Computed values

Calculations on an In atom (bonded to 5 O; 2.45 Å from the defect) at interstitial H (charge +1; as a hydroxyl; nearest metals Zn at 2.3 Å, In at 2.4 Å, In at 2.6 Å, In at 2.7 Å and In at 3.5 Å) in non-crystalline In–Ga–Zn oxide with [In]:[Ga]:[Zn] = 3:2:1 with LAK on r²SCAN geometries (remark: such values missed their lab check, which had only other elements; a learned potential made the glass) yield a ¹¹⁵In quadrupolar coupling constant C_Q of 154 MHz.
Calculations on Rh on Al's site in luzonite Ga3AlAs4 (P-43m) (an ordered alloy, in the growth that favours it most, with chemical potentials relative to the elements of -1.3 eV for Rh and -1.03 eV for Al) with r²SCAN with HSE06 band edges (remark: the defect may not keep this charge in a larger cell; not checked against measurements) yield a defect formation energy of the -3 charge state for E_F at the valence band edge of 7.13 eV.
With r²SCAN, we obtain for a freestanding 2.83 nm (001) film of Os2Al3 (#139) (20-atomic-layer slab, Al-terminated on both sides, unrelaxed spacing of 1.26 Å to the subsurface Os layer) a density of states at the Fermi level of 0.262 states/(eV atom).
With transition-state theory on rev-vdW-DF2//r²SCAN+rVV10, we obtain for the etch step CF4(g) → CF2 (on 1 O) + 2 F (each on 1 Al), with the surface's O-Al formed, and O-Al parted (CF4 breaking its C-F bond) on bare (0001) surface of α-Al2O3 (cell area 1.37 nm²) (remark: not checked against measurements) a log10 of the reaction rate per free site (s⁻¹) from the gas at 1 Torr and 25 °C of -20.9, a log10 of the reaction rate per free site (s⁻¹) from the gas at 1 Torr and 250 °C of -11.0, a log10 of the reaction rate per free site (s⁻¹) from the gas at 1 Torr and 600 °C of -5.6, a log10 of the rate constant (s⁻¹) from the adsorbed state at 25 °C of -14.7, a log10 of the rate constant (s⁻¹) from the adsorbed state at 250 °C of -3.1 and a log10 of the rate constant (s⁻¹) from the adsorbed state at 600 °C of 3.1.
Calculations on the reaction 1/2 S2(g) → S(surface) on S/Ru(10-10) with 6.5 S atoms nm⁻² adsorbed on the originally clean surface (cell area 0.92 nm²) with r²SCAN+rVV10 (remark: this method missed its lab check; r2SCAN+rVV10's magnetism here may be an artefact) yield a mean ΔE_rxn from zero up to this coverage of -3.53 eV and a mean reaction energy between 4.4 nm⁻² and this coverage of -3.15 eV.
With LC-ωPBE-D3(BJ)/SMD//B3LYP-D4, we obtain for the reaction of NH2OH, via its O atom, with the SnO2 cluster model Sn(OH)3-OSn(OH)3 that breaks the Sn–O bond in aqueous solution (pathway with the entering group first bound to the metal, at 1 M etchant with 3 more explicit waters) (remark: this method missed its lab check; the metal has fewer neighbors than in many solids, so may react far more easily than its film; the metal may hold too few waters; ωB97M-V's barriers on metals are below measured ones; forms with a further bridge, which can be much lower, were left out) an activation free energy at 25 °C (largest rise from the reactants or any earlier minimum) of 38.5 kJ mol⁻¹ and a log₁₀(k_TST/s⁻¹) per bond (25 °C, [etchant] = 1 M) of 6.1.
Calculations on SiH2Cl2* scission to SiH2Cl* + Cl* on Si-terminated Mo3Si (110) precovered by 8.9 Cl nm⁻² (A = 1.35 nm²) with RPBE//rev-vdW-DF2 (remark: not checked against measurements; it may split as it lands; the layer rearranges into a higher form than its reference, and a lower one may exist) yield a ΔE_r (each adsorbed species calculated separately) of 3.41 eV.
With r²SCAN, we obtain for an oxygen vacancy (V_O) in the vicinity of the β-Ga2O3(-201)/amorphous SiO2 interface (6.1 Å into the β-Ga2O3 from interface 1, total charge +1, reaction: H in the O vacancy → the vacancy + H on a nearby anion) (remark: one path at one site in one model; only H's modes are counted; not checked against measurements) a zero-point energy of the transition state minus that of the reactant state, with hydrogen of -0.049 eV, a ZPE correction to the forward barrier (D) of -0.035 eV, a zero-point correction to the reverse barrier with hydrogen of -0.161 eV, a ZPE correction to the reverse activation energy (D) of -0.114 eV, a zero-point energy correction to the reaction energy, with hydrogen of 0.111 eV and a ΔE_ZPE (reaction, D) of 0.079 eV.
With r²SCAN, we obtain for the Σ3 (111)[1-10] symmetric tilt CSL boundary in CsCl-type IrAl with Al substituted by Co (solute on the roomiest Al site, 0.62 nm² of boundary per solute atom) (remark: not checked against measurements) an E_seg vs. substitutional solute in bulk IrAl (E_seg < 0: segregation favored) of 0.40 eV.
Calculations on the band of the symmetric C-H stretch of CH2 bonded to C and three Mo (one mode per cell) at the reacting site before the step Et* + H* → C2H6 (earlier: C2H6 dissociates at a bond to H) on clean Mo(110) (simulation cell of 1.1 nm²) with r²SCAN+rVV10 (remark: such values missed their lab check in r2SCAN+rVV10) yield a vibrational frequency in the harmonic approximation of 2668 cm^-1 and a harmonic frequency of the deuterated isotopologue (D replacing H) of 1939 cm^-1.
Calculations on an ordered monolayer of the carboxylic acid C7HF5O2 (R-COOH → RCOO* + H*, R = pentafluorophenyl, H* on a surface anion) on clean (001) surface of monoclinic HfO2 with optB88-vdW on rev-vdW-DF2 geometries (remark: this kind of calculation missed its lab check; at one density or more, includes a rearrangement of the surface; at one density or more, the reference surface relaxed to a lower form) yield a SAM packing density with the lowest energy per adsorbate (1.9 vs 2.53 vs 3.79) of 1.90 molecules/nm².
Calculations on substitutional Fe solute on the In site at a coherent (111) twin boundary in InP (#216) (ortho-twin, in the 0 charge state) with r²SCAN (VASP) (remark: not checked against measurements; no larger than its uncertainty) yield a change in the fault energy per 1% of sites (of the In sites, estimated for a dilute random solution) of -0.2 mJ/m².